Computed values

r2SCAN-L run on RuCu2 (Cmcm) finished: enthalpy of formation = 0.26 eV atom⁻¹
PBEsol run on BaPt₂Sb₂ (I4/mmm) finished: enthalpy of formation = -0.72 eV atom⁻¹
HSE06 run on Co₆HfTiNbSi₆ (Fmm2) finished: mean density of states in a window of roughly ±0.4 eV centred on E_F = 0.312 states/eV per atom
HSE12s run on Nb2W3Ni (C2), at 8 GPa finished: volume per atom = 15.4 Å³ per atom
r2SCAN0 run on In₃Ga₃PAs₅ (R3), +1% uniaxial deformation along [0001], cell otherwise fixed finished: theoretical smallest valence-to-conduction band gap at the same k-point = 1.348 eV
LDA run on CsVN₂ (Fd3̄m) (remark: doubtful) finished: harmonic mean of the directional hole effective masses = 0.251 m0
SevenNet-0 (machine-learned potential) run on PbTl₂Se₂O₈ (R3̄m) finished: enthalpy of formation = -0.93 eV atom⁻¹
r2SCAN run on Na₃Mn₂BiO₆ (C2), biaxial ε_∥ = +0.75%, (001) plane finished: net magnetic moment μ = 0.00 μ_B/atom
rVV10 run on C₁₀H₁₂P₂ (P1̄) finished: volume per atom = 10.3 Å³ per atom
RPA@r2SCAN run on TiNb₄ (C2/m) finished: enthalpy of formation = 0.02 eV atom⁻¹
r2SCAN+D3(BJ) run on Hf2ZrSnS8 (P1), at 1.5 GPa finished: cell parameter a = 6.796 Å, lattice constant b = 7.238 Å, lattice parameter c = 11.14 Å, density ρ = 5.249 g/cm³, average nearest-neighbor distance = 2.526 Å, distance from zirconium to the closest atom in its first coordination shell = 2.534 Å
SevenNet-l3i5 (machine-learned potential) run on Ba2NbIrO6 (Fm-3m) finished: shear modulus (VRH average) = 68.48 GPa, polycrystalline Young's modulus (Hill) = 179.6 GPa, elastic stiffness c11 = 281.1 GPa, elastic stiffness c12 = 97.40 GPa, elastic stiffness c44 = 56.18 GPa, Voigt-Reuss-Hill Poisson ratio ν_VRH = 0.311